Computed values

## CaFe4(PO4)4 (P1)
r²SCAN+U results
C11: 40.4 GPa
C12: 6.7 GPa
C13: 5.2 GPa
C22: 39.4 GPa
C23: 1.2 GPa
C33: 45.9 GPa

## HgSnAs2 (I-42d)
r²SCAN+rVV10 results
C11: 79.4 GPa
C12: 47.3 GPa
C13: 48.0 GPa
C33: 77.5 GPa
C44: 35.1 GPa
C66: 34.9 GPa

## C22H24O16Sm2 (P-1)
r²SCAN+rVV10 results
C11: 57.6 GPa
C12: 10.8 GPa
C13: 13.7 GPa
C22: 52.5 GPa
C23: 24.7 GPa
C33: 93.0 GPa

## YPd2Cu3 (P6/mmm)
r²SCAN results
C11: 207 GPa
C12: 104 GPa
C13: 87.8 GPa
C33: 246 GPa
C44: 45.6 GPa

## MnFeAs4 (P2/m)
r²SCAN results
C44: 61.1 GPa
C55: 108 GPa
C66: 108 GPa
C15: 12.1 GPa
C25: 3.6 GPa
C35: -10.5 GPa

## La2SnN (Cccm)
r²SCAN+rVV10 results
C44: 18.0 GPa
C55: 8.8 GPa
C66: 25.6 GPa

## MnSi4P4 (P1)
r²SCAN results
C44: 85.2 GPa
C55: 109 GPa
C66: 99.7 GPa
C14: -6.9 GPa
C15: 6.2 GPa
C16: 8.1 GPa

## Ca3Ga2P4 (C2/c)
r²SCAN results
C46: -5.8 GPa

## Zr2IrCu (Pmc21)
r²SCAN results
C44: 38.7 GPa
C55: 69.8 GPa
C66: 72.5 GPa

## LaYSb (P4/nmm)
r²SCAN+rVV10 results
C11: 94.2 GPa
C12: 46.6 GPa
C13: 36.6 GPa
C33: 120 GPa
C44: 28.1 GPa
C66: 40.1 GPa

## FeAu2InO6 (C2/c)
r²SCAN+U results
C11: 383 GPa
C12: 142 GPa
C13: 143 GPa
C22: 285 GPa
C23: 127 GPa
C33: 173 GPa

## K2P2O5F2 (C2/c)
r²SCAN results
C11: 44.7 GPa
C12: 11.8 GPa
C13: 10.5 GPa
C22: 33.8 GPa
C23: 14.1 GPa
C33: 54.6 GPa